Calculated properties

ScAlO₃ (scandium aluminate) (#148) by DFT (PBE) => density 3.87 g/cm3, E_hull (compound itself excluded from the hull) 63 meV per atom, E_coh 6.58 eV per atom; vs experiment: ScAlO3 (perovskite, Pnma): density = 4.28 g/cm³
Na₂MnI₄ (#121) by r2SCAN meta-GGA => density 3.14 g/cm3, E_hull (compound itself excluded from the hull) 59 meV per atom, E_coh 2.63 eV per atom
Li2MnCrO4 (C2/c) by PBE+U => density 4.13 g/cm3
Ba₄Sb₂B₂Se₉ (#10) by r2SCAN+rVV10 => density 5.06 g/cm3, E_coh 4.26 eV per atom
Y₂AuIn (#225) by DFT (PBE) => density 8.03 g/cm3, E_hull (compound itself excluded from the hull) 52 meV per atom, E_coh 4.09 eV per atom, density of states at the Fermi level 0.65 per eV per atom
Tl₂WO₄ (thallium(I) tungstate) (#12) by DFT (PBE) => density 7.15 g/cm3, E_hull (compound itself excluded from the hull) -165 meV per atom, E_coh 5.21 eV per atom; vs experiment: Tl2WO4 (hexagonal): density = 7.854 g/cm³
PtCuZn (#107) by r2SCAN meta-GGA => density 13.53 g/cm3, E_coh 4.01 eV per atom, density of states at the Fermi level 0.23 per eV per atom
V₂BC (#63) by r2SCAN meta-GGA => density 5.69 g/cm3, E_hull (compound itself excluded from the hull) 44 meV per atom, E_coh 6.51 eV per atom, density of states at the Fermi level 0.49 per eV per atom
LiCuMnS₂ (#11) by DFT (PBE) => density 3.83 g/cm3, E_hull (compound itself excluded from the hull) 25 meV per atom, E_coh 3.74 eV per atom
In6RhCl3 (R-3c) by r2SCAN+rVV10 => density 5.23 g/cm3, E_hull (compound itself excluded from the hull) 209 meV per atom, E_coh 3.12 eV per atom, density of states at the Fermi level 0.09 per eV per atom
BaNi2P2 (I4/mmm) by r2SCAN+rVV10 => density 5.81 g/cm3, E_hull (compound itself excluded from the hull) -5 meV per atom, E_coh 4.72 eV per atom, density of states at the Fermi level 0.66 per eV per atom
Na₅Ti₃O₈ (#22) by r2SCAN meta-GGA => density 3.74 g/cm3, E_hull (compound itself excluded from the hull) 34 meV per atom, E_coh 5.27 eV per atom
AlAsO₃ (aluminum arsenite) (#162) by r2SCAN+rVV10 => density 3.21 g/cm3, E_hull (compound itself excluded from the hull) 22 meV per atom, E_coh 5.39 eV per atom
Ce₄B₇C₉ (#25) by r2SCAN meta-GGA => density 5.66 g/cm3, E_hull (compound itself excluded from the hull) 48 meV per atom, E_coh 6.82 eV per atom, density of states at the Fermi level 0.32 per eV per atom
LiMn₄CrO₈ (#8) by r2SCAN+U => density 4.56 g/cm3, E_hull (compound itself excluded from the hull) 27 meV per atom
K₂CuSbSe₄ (#5) by r2SCAN+rVV10 => density 4.14 g/cm3, E_hull (compound itself excluded from the hull) 91 meV per atom, E_coh 3.12 eV per atom
Tm₂Ag₅In (#141), non-spin-polarized by DFT (PBE) => density 9.98 g/cm3, density of states at the Fermi level 0.48 per eV per atom
scheelite lutetium niobate (#88) by r2SCAN+rVV10 => density 7.82 g/cm3, E_hull (compound itself excluded from the hull) -109 meV per atom, E_coh 7.27 eV per atom
YGeB (#187) by r2SCAN meta-GGA => density 6.03 g/cm3, E_hull (compound itself excluded from the hull) 230 meV per atom, E_coh 5.28 eV per atom, density of states at the Fermi level 0.17 per eV per atom
Ba2AgWO6 (I4/m) by r2SCAN meta-GGA => density 7.55 g/cm3, E_hull (compound itself excluded from the hull) 42 meV per atom, E_coh 5.55 eV per atom
LuBO₃ (lutetium borate) (#19) by DFT (PBE) => density 7.67 g/cm3, E_hull (compound itself excluded from the hull) 98 meV per atom, E_coh 6.92 eV per atom; vs experiment: LuBO3 (phase not stated): density = 6.9 g/cm³
Sr₂IrH₅ (#107) by DFT (PBE) => density 5.48 g/cm3, E_coh 3.33 eV per atom; vs experiment: Sr2IrH5 (fluorite-type metal lattice, Fm-3m): density = 5.46 g/cm³
Fr9Mn2O2F9 (Cmcm) by r2SCAN+U => density 6.84 g/cm3, E_hull (compound itself excluded from the hull) 30 meV per atom
RhH (Fm-3m) by r2SCAN meta-GGA => density 10.61 g/cm3, density of states at the Fermi level 0.48 per eV per atom